First-principles data

Compound  Symmetry  System  Theory  Remark  Highest optical phonon frequency at Γ [1/cm]
Au4Si  I-42m  -3% uniaxial strain along [110]  PET-OMat-S (machine-learned potential)  without LO-TO splitting  298
Ag2CuSn  Imm2  -  PBEsol  without LO-TO splitting  167
Zr2TiGeO8  C222  -  r2SCAN  without LO-TO splitting  840
ordered Sc0.25Ga0.25Al0.5N  P-42m  +0.5% biaxial strain in the (001) plane  r2SCAN  without LO-TO splitting  715
YScAl2N4  C2/m  -  r2SCAN+D3(BJ)-ATM  without LO-TO splitting  693
hexagonal close-packed Ru  -  -1.5% uniaxial strain along [0001]  GFN1-xTB (tight binding)  without LO-TO splitting  226
In2ZnSnN4  Pm  -  PBEsol  without LO-TO splitting  609
RaSnO3  Pm-3m  -  r2SCAN+D3(BJ)-ATM  without LO-TO splitting  566
KTaN2  I-42d  -  PET-MAD-S 1.6 (machine-learned potential)  without LO-TO splitting  941
La5YAu4Cd2  I4mm  -  r2SCAN  without LO-TO splitting  131
CsBe4As3  P4/mmm  -  r2SCAN  without LO-TO splitting  555
ordered YTe0.5S0.5  R3m  -  PET-OMat-S (machine-learned potential)  without LO-TO splitting  293
Fr2CuBr5  P4/mmm  -  PBEsol  without LO-TO splitting  228
ordered AgGaS1.5Se0.5  C2  -  HSE06  doubtful: two programs disagree under PBEsol; without LO-TO splitting  356
thortveitite-type Sc2Ge2O7  C2/m  -1.5% biaxial strain in the (100) plane  r2SCAN  without LO-TO splitting  1036
ordered Ba0.5Ca0.5AgSn  Imm2  -0.75% biaxial strain in the (100) plane  r2SCAN  without LO-TO splitting  159
AgCu2PS4  Pmn21  -1.6% biaxial strain in the (001) plane  PBEsol  without LO-TO splitting  505
CdPb2Zn2Se5  R3m  on the lattice of CdHg2Zn2Se5  PBEsol  without LO-TO splitting  249
Na2MgI4  I4/mmm  -  PET-MAD-S 1.6 (machine-learned potential)  without LO-TO splitting  216
Cu2ZnHfS4  I-42m  +1.6% biaxial strain in the (001) plane, other dimensions held  r2SCAN  without LO-TO splitting  363
ordered In1.25Ga0.25Al0.5O3  P1  -  r2SCAN  without LO-TO splitting  714
Li2GeSSe2  Cmc21  -  PET-OMat-S (machine-learned potential)  without LO-TO splitting  339
Ge7S5SeTe  R3m  -  r2SCAN  doubtful: it relaxed to a cell whose proportions differ from the given one's by over 8%; without LO-TO splitting  281
PtTeF2  P21/m  -  r2SCAN+rVV10  without LO-TO splitting  393
LuZrSbO6  P312  -  vdW-DF2  without LO-TO splitting  619
Cu4SnPbSe6  Cm  -  r2SCAN  without LO-TO splitting  216
CoPd3  P4/mmm  +2% biaxial strain in the (001) plane  HSE06  without LO-TO splitting  252
ScZr2  I4/mmm  -  vdW-DF2  without LO-TO splitting  150
Pb2AlNbO6  I4/m  -  r2SCAN  without LO-TO splitting  815
Co2Al2Si  P-3m1  +2% uniaxial strain along [0001]  MACE-MPA-0 (machine-learned potential)  without LO-TO splitting  344
Hg3SSe2  I-4m2  on the lattice of Cd3SSe2  PBEsol  without LO-TO splitting  238
NaLiBe2Sb2  P-3m1  +3.6% uniaxial strain along [11-20], other dimensions held  PBEsol  without LO-TO splitting  465